Within rev-vdW-DF2, cyclo-[C(CH2CH3)(Si)CHCHCHCH] on Si-terminated CoSi2(111) is found to have a net atoms-in-molecules (AIM) charge of the adsorbate of 0.31 e, a ΔΦ_ads at an area of 1.12 nm² per adsorbate of -0.73 eV and a highest-frequency harmonic mode of the adsorbate of 3130 1/cm. An Al atom (bonded to 2 C and Cl, and to N of the surface) of intact adsorbed AlMe2Cl on amorphous Si3N4 with 4.3 NH2 and 4.3 NH per nm² (coverage 0.86 per nm²) was studied in HSE06 ΔSCF on r2SCAN+rVV10 geometries (remark: not checked against measurements; one small patch, and a learned potential made the glass; the surface is metastable, as it has a lower form), where its Al 2p3/2 core-level shift with respect to Al bound to 2 C and Cl in gaseous dimethylaluminum chloride equals -3.48 eV. Within ωB97X-D3(BJ), the Pt(CH2CHCH2)2 + SiH4 → Pt(CH2CHCH2)(SiH3) + CH3CHCH2 silylation transition state in the gas phase (singlet reaction channel) is found to have a magnitude of ν_imag of 784 1/cm, an additional inter-reactant Pt–H bond distance of 1.58 angstrom, a MBO of the extra Pt–H bond between the two reactants of 0.53, an additional inter-reactant C–Si bond distance of 3.02 angstrom, a MBO of the extra C–Si bond between the two reactants of 0.15 and a Hirshfeld partial charge summed over the first reactant's atoms of 0.13 e. Within r2SCAN, an O atom (bonded to 2 Ga and 2 Zn; 3.80 Å from the defect) at an O vacancy (charge 0; the missing O was bonded to 1 In, 2 Ga and 1 Zn; nearest metals Ga at 1.5 Å, Ga at 1.7 Å, Zn at 2.2 Å, In at 2.4 Å and Ga at 3.5 Å) in am-InGaZnO4 (remark: not checked against measurements; a learned potential made the glass; with the core hole its sign may differ) is found to have an initial-state O 1s binding energy relative to the average for oxygen in the defect-free film of 0.69 eV and an initial-state chemical shift of the O 1s XPS binding energy from the same atom's defect-free value of 0.12 eV. Within LDA, cation-codoped polar orthorhombic ZrO2 containing La (6.25% of cation sites) and Ta (6.25% of cation sites) ((001) growth plane, +2% biaxial strain, disorder represented by a single quasi-random Zr28La2Ta2O64 supercell) (remark: not checked against measurements) is found to have a lattice parameter a of 5.335 angstrom, a lattice constant b of 5.153 angstrom and a c-axis length of 4.995 angstrom. Within r2SCAN-D4/SMD//B3LYP-D4 with no outer waters, the aqueous equilibrium [Zr(H3SiO4)(OH)3(H2O)2] + H4SiO4 ⇌ [Zr(H3SiO4)2(OH)2(H2O)3] (ligand, in any protonation state: silicate) (remark: not checked against measurements, and ωB97M-V/SMD's mean absolute error on binding constants is 8.1 log units) is found to have a log K value for the reaction at 25 °C of 0.1. Within HSE06-D3(BJ)//r2SCAN+rVV10, the reaction MoOF4 → MoOF3* + F* on amorphous HfO2 with 6.7 OH/nm² (1.19 nm² supercell) (remark: r2SCAN+rVV10 missed its lab check on barriers; a higher saddle may lie on the way; one patch of a glass that a learned potential made; other bonds change too) is found to have a transition-state energy relative to the separated reactants of -1.56 eV. Within ωB97M-V//ωB97X-D3(BJ), the gas-phase dissociation SeH(SMe)⁺ → Se(SMe) + H⁺ (remark: not checked against measurements) is found to have a dissociation energy at 0 K of 7.90 eV.